Simulation summary

HISS run on monoclinic Sc2Se3(1 0 0) slab (No. 11), film thickness 13.0 Å finished: ionisation energy = 7.40 eV
HSE06 hybrid DFT run on monoclinic SrTeO4(0 1 0) slab (No. 13), film thickness 12.1 Å finished: ionisation energy = 6.58 eV
DFT-LDA run on monoclinic CdPSe2S (No. 12), freestanding sheet, 2-layer-thick film finished: ionisation energy = 5.77 eV
DFT (PBEsol) run on tetragonal Mg2ZnN2(1 1 0) slab (No. 139), film thickness 11.1 Å finished: ionisation energy = 4.37 eV
HISS run on monoclinic ordered HfS1.4Se0.6 (No. 8), freestanding sheet, 2-layer-thick film finished: ionisation energy = 6.92 eV
HISS run on rhombohedral KScSe2(11-20) slab (No. 166), film thickness 3.9 Å finished: ionisation energy = 6.01 eV
SCAN run on orthorhombic PbSn2Te3(0 1 0) slab (No. 71), film thickness 9.5 Å finished: ionisation energy = 4.30 eV
DFT (PBEsol) run on Zn4SSe2Te (R3m), (11-20) surface, 8.0 Å film finished: ionisation energy = 5.55 eV
HSE06 hybrid DFT run on orthorhombic ordered In0.2Ga0.8As0.8Sb0.2(1 0 0) slab (No. 44), film thickness 6.2 Å finished: ionisation energy = 5.09 eV
DFT (PBEsol) run on NiC4N2H8O4 (C2/m), sheet, 1 layer finished: ionisation energy = 4.69 eV
BLYP run on rhombohedral ordered Mg0.25Cd0.5Zn0.25S(11-20) slab (No. 160), film thickness 10.0 Å finished: ionisation energy = 5.81 eV
TASK run on PtSe2Br2, neutral selenium antisite on the bromine site (Se_Br) in a sheet, 20 atoms/cell (remark: doubtful) finished: ionisation energy = 6.10 eV
HSE06 hybrid DFT run on monoclinic CaInO2Cl(1 0 0) slab (No. 12), film thickness 5.4 Å finished: ionisation energy = 7.51 eV
vdW-DF-cx run on hexagonal Al3PAs2(10-10) slab (No. 186), film thickness 10.3 Å finished: ionisation energy = 5.46 eV
DFT (PBEsol) run on monoclinic BeZnS2(11-20) slab (No. 8), film thickness 5.4 Å finished: ionisation energy = 6.26 eV
r2SCAN meta-GGA run on InGa2AlP4 (P3m1), (11-20) surface, 7.8 Å film finished: ionisation energy = 5.80 eV